With ωB97X-D3(BJ), we obtain for gaseous IrHF3⁺ (singlet, cation of: trifluorohydridoiridium) a zero-point vibrational energy of 0.430 eV, a harmonic wavenumber of the lowest-frequency vibration of 191 cm^-1 and a highest vibrational frequency in the harmonic approximation of 2484 cm^-1. Calculations on gaseous SrO⁺ (doublet, cation of: strontium monoxide) with ωB97X-D3(BJ) yield a zero-point vibrational energy of 0.034 eV and an ωe of 549 cm^-1. Calculations on gaseous AuCl(C2H4) (name: chloro(ethylene)gold) with ωB97X-D3(BJ) yield a zero-point vibrational energy of 1.518 eV, a harmonic wavenumber of the lowest-frequency vibration of 97 cm^-1 and a highest vibrational frequency in the harmonic approximation of 3265 cm^-1. Calculations on gaseous MoF5 (name: molybdenum pentafluoride) with ωB97X-D3(BJ) yield a zero-point vibrational energy of 0.304 eV, a harmonic wavenumber of the lowest-frequency vibration of 65 cm^-1 and a highest vibrational frequency in the harmonic approximation of 785 cm^-1. With ωB97X-D3(BJ), we obtain for gaseous SbEt2⁻ (singlet, anion of: diethylantimony) a zero-point vibrational energy of 3.516 eV. With ωB97X-D3(BJ), we obtain for gaseous HfCpCl3⁺ (doublet, cation of: trichloro(cyclopentadienyl)hafnium) a zero-point vibrational energy of 2.341 eV. Calculations on gaseous AgCl(PH3) (name: chloro(phosphine)silver) with ωB97X-D3(BJ) yield a zero-point vibrational energy of 0.776 eV, a harmonic wavenumber of the lowest-frequency vibration of 76 cm^-1 and a highest vibrational frequency in the harmonic approximation of 2530 cm^-1. Calculations on gaseous PhCHO⁻ (doublet, anion of: benzaldehyde) with ωB97X-D3(BJ) yield a zero-point vibrational energy of 2.921 eV.